First-principles data

## orthorhombic Ba4 Ga3 Zn1 in Pmm2, orthorhombic
DFT-r2SCAN results
plasma frequency: 2.57 eV
rms Fermi velocity: 3.38 ×10⁵ m/s
resistivity times mean free path: 27.0 ×10⁻¹⁶ Ω m²
lowest plasma frequency: 1.59 eV
highest plasma frequency: 3.64 eV
resistivity times mean free path along best axis: 14.2 ×10⁻¹⁶ Ω m²

## monoclinic As1 La4 S1 Te2 in P2/m, monoclinic
r2SCAN+rVV10 results
plasma frequency: 2.87 eV
rms Fermi velocity: 4.71 ×10⁵ m/s
resistivity times mean free path: 29.9 ×10⁻¹⁶ Ω m²
lowest plasma frequency: 2.27 eV
highest plasma frequency: 3.21 eV
resistivity times mean free path along best axis: 24.6 ×10⁻¹⁶ Ω m²

## YZr4N6 in Cmcm
DFT-r2SCAN results
plasma frequency: 2.84 eV
rms Fermi velocity: 5.97 ×10⁵ m/s
resistivity times mean free path: 39.9 ×10⁻¹⁶ Ω m²
lowest plasma frequency: 1.49 eV
highest plasma frequency: 4.34 eV
resistivity times mean free path along best axis: 18.3 ×10⁻¹⁶ Ω m²

## Nb6FeIn in Pm-3
DFT-r2SCAN results
plasma frequency: 2.82 eV
rms Fermi velocity: 2.56 ×10⁵ m/s
resistivity times mean free path: 18.0 ×10⁻¹⁶ Ω m²

## orthorhombic In3 Mg1 Rh1 Y1 in Pmma, orthorhombic
DFT-r2SCAN results
plasma frequency: 3.80 eV
rms Fermi velocity: 6.05 ×10⁵ m/s
resistivity times mean free path: 21.6 ×10⁻¹⁶ Ω m²
lowest plasma frequency: 3.61 eV
highest plasma frequency: 3.97 eV
resistivity times mean free path along best axis: 20.0 ×10⁻¹⁶ Ω m²

## tetragonal Al1 Hf1 Rh2 in P4/mmm, tetragonal
DFT-r2SCAN results
plasma frequency: 4.71 eV
rms Fermi velocity: 5.70 ×10⁵ m/s
resistivity times mean free path: 13.3 ×10⁻¹⁶ Ω m²
lowest plasma frequency: 2.26 eV
highest plasma frequency: 5.54 eV
resistivity times mean free path along best axis: 9.57 ×10⁻¹⁶ Ω m²

## tetragonal Co1 Cu1 Ta4 in P4/mcc, tetragonal
DFT-r2SCAN results
plasma frequency: 3.28 eV
rms Fermi velocity: 2.53 ×10⁵ m/s
resistivity times mean free path: 12.5 ×10⁻¹⁶ Ω m²
lowest plasma frequency: 3.07 eV
highest plasma frequency: 3.67 eV
resistivity times mean free path along best axis: 9.82 ×10⁻¹⁶ Ω m²

## monoclinic Au1 Ca1 Si2 in P21/m, monoclinic
DFT-r2SCAN results
plasma frequency: 3.57 eV
rms Fermi velocity: 6.67 ×10⁵ m/s
resistivity times mean free path: 29.0 ×10⁻¹⁶ Ω m²
lowest plasma frequency: 2.06 eV
highest plasma frequency: 5.00 eV
resistivity times mean free path along best axis: 15.8 ×10⁻¹⁶ Ω m²

## triclinic Al24 Pd9 Sc4 in P-1, triclinic
DFT-r2SCAN results
plasma frequency: 3.17 eV
rms Fermi velocity: 5.41 ×10⁵ m/s
resistivity times mean free path: 28.6 ×10⁻¹⁶ Ω m²
lowest plasma frequency: 2.22 eV
highest plasma frequency: 3.61 eV
resistivity times mean free path along best axis: 23.1 ×10⁻¹⁶ Ω m²

## Mg2NiGa in P63/mmc
DFT-r2SCAN results
plasma frequency: 5.26 eV
rms Fermi velocity: 7.54 ×10⁵ m/s
resistivity times mean free path: 14.5 ×10⁻¹⁶ Ω m²
lowest plasma frequency: 2.48 eV
highest plasma frequency: 6.19 eV
resistivity times mean free path along best axis: 10.9 ×10⁻¹⁶ Ω m²

## orthorhombic Ag2 Ca3 Ga9 in Immm, orthorhombic
DFT-r2SCAN results
plasma frequency: 3.50 eV
rms Fermi velocity: 7.33 ×10⁵ m/s
resistivity times mean free path: 31.0 ×10⁻¹⁶ Ω m²
lowest plasma frequency: 2.71 eV
highest plasma frequency: 4.35 eV
resistivity times mean free path along best axis: 20.8 ×10⁻¹⁶ Ω m²

## Y2Cu2P3 in C2/m
DFT-r2SCAN results
plasma frequency: 0.80 eV
rms Fermi velocity: 3.09 ×10⁵ m/s
resistivity times mean free path: 253 ×10⁻¹⁶ Ω m²
lowest plasma frequency: 0.65 eV
highest plasma frequency: 1.00 eV
resistivity times mean free path along best axis: 172 ×10⁻¹⁶ Ω m²

## monoclinic Br12 Tl5 U2 in C2/m, monoclinic
r2SCAN+U results
plasma frequency: 0.24 eV
rms Fermi velocity: 0.49 ×10⁵ m/s
resistivity times mean free path: 472 ×10⁻¹⁶ Ω m²
lowest plasma frequency: 0.03 eV
highest plasma frequency: 0.41 eV
resistivity times mean free path along best axis: 162 ×10⁻¹⁶ Ω m²

## tetragonal Pd2 Sn1 Tb2 in P4/mbm, tetragonal
DFT-r2SCAN results
plasma frequency: 4.19 eV
rms Fermi velocity: 5.50 ×10⁵ m/s
resistivity times mean free path: 16.5 ×10⁻¹⁶ Ω m²
lowest plasma frequency: 3.57 eV
highest plasma frequency: 5.21 eV
resistivity times mean free path along best axis: 12.0 ×10⁻¹⁶ Ω m²

## BaCa4Au2 in P21/m
DFT-r2SCAN results
plasma frequency: 2.37 eV
rms Fermi velocity: 2.89 ×10⁵ m/s
resistivity times mean free path: 27.7 ×10⁻¹⁶ Ω m²
lowest plasma frequency: 2.19 eV
highest plasma frequency: 2.54 eV
resistivity times mean free path along best axis: 25.6 ×10⁻¹⁶ Ω m²

## orthorhombic Ag3 Ba1 Ga1 in Imma, orthorhombic
DFT-r2SCAN results
plasma frequency: 3.30 eV
rms Fermi velocity: 5.43 ×10⁵ m/s
resistivity times mean free path: 25.8 ×10⁻¹⁶ Ω m²
lowest plasma frequency: 3.24 eV
highest plasma frequency: 3.40 eV
resistivity times mean free path along best axis: 23.4 ×10⁻¹⁶ Ω m²

## monoclinic Ag2 S1 Y6 in P21/c, monoclinic
DFT-r2SCAN results
plasma frequency: 1.30 eV
rms Fermi velocity: 1.46 ×10⁵ m/s
resistivity times mean free path: 46.6 ×10⁻¹⁶ Ω m²
lowest plasma frequency: 1.17 eV
highest plasma frequency: 1.37 eV
resistivity times mean free path along best axis: 42.3 ×10⁻¹⁶ Ω m²

## Fe2Pt8Zn in C2/m
DFT-r2SCAN results
plasma frequency: 3.53 eV
rms Fermi velocity: 3.30 ×10⁵ m/s
resistivity times mean free path: 15.8 ×10⁻¹⁶ Ω m²
lowest plasma frequency: 3.37 eV
highest plasma frequency: 3.61 eV
resistivity times mean free path along best axis: 13.6 ×10⁻¹⁶ Ω m²

## monoclinic Au1 La2 Sn2 in C2/m, monoclinic
DFT-r2SCAN results
plasma frequency: 1.89 eV
rms Fermi velocity: 3.10 ×10⁵ m/s
resistivity times mean free path: 48.5 ×10⁻¹⁶ Ω m²
lowest plasma frequency: 1.60 eV
highest plasma frequency: 2.17 eV
resistivity times mean free path along best axis: 39.9 ×10⁻¹⁶ Ω m²

## rhombohedral B1 S1 Ta1 in R-3m, rhombohedral
r2SCAN+rVV10 results
plasma frequency: 2.95 eV
rms Fermi velocity: 5.39 ×10⁵ m/s
resistivity times mean free path: 36.0 ×10⁻¹⁶ Ω m²
lowest plasma frequency: 0.33 eV
highest plasma frequency: 3.61 eV
resistivity times mean free path along best axis: 24.1 ×10⁻¹⁶ Ω m²

## tetragonal C1 Cu1 Mn1 Y2 in P4/mmm, tetragonal
DFT-r2SCAN results
plasma frequency: 2.95 eV
rms Fermi velocity: 4.11 ×10⁵ m/s
resistivity times mean free path: 24.1 ×10⁻¹⁶ Ω m²
lowest plasma frequency: 2.85 eV
highest plasma frequency: 3.15 eV
resistivity times mean free path along best axis: 22.2 ×10⁻¹⁶ Ω m²

## hexagonal Au1 Bi1 Sr1 in P63/mmc, hexagonal
r2SCAN+rVV10 results
plasma frequency: 1.41 eV
rms Fermi velocity: 7.29 ×10⁵ m/s
resistivity times mean free path: 194 ×10⁻¹⁶ Ω m²
lowest plasma frequency: 0.62 eV
highest plasma frequency: 1.67 eV
resistivity times mean free path along best axis: 143 ×10⁻¹⁶ Ω m²

## orthorhombic Al3 Ti2 Zn1 in Cmmm, orthorhombic
DFT-r2SCAN results
plasma frequency: 4.01 eV
rms Fermi velocity: 4.52 ×10⁵ m/s
resistivity times mean free path: 14.5 ×10⁻¹⁶ Ω m²
lowest plasma frequency: 3.56 eV
highest plasma frequency: 4.66 eV
resistivity times mean free path along best axis: 11.0 ×10⁻¹⁶ Ω m²

## monoclinic Mo2 N3 in Cm, monoclinic
DFT-r2SCAN results
plasma frequency: 0.83 eV
rms Fermi velocity: 2.80 ×10⁵ m/s
resistivity times mean free path: 221 ×10⁻¹⁶ Ω m²
lowest plasma frequency: 0.72 eV
highest plasma frequency: 0.94 eV
resistivity times mean free path along best axis: 171 ×10⁻¹⁶ Ω m²